Crystal; Symmetry; Case; Method; Mean atomic volume [Å^3/atom]
CdZn2S3; P3m1, No. 156; at 1.5 GPa; Stillinger-Weber (force field); 21